Sc2Sr3O6 (I4/mmm, no. 139) | DFT (PBEsol) | V/N: 14.7 A^3/atom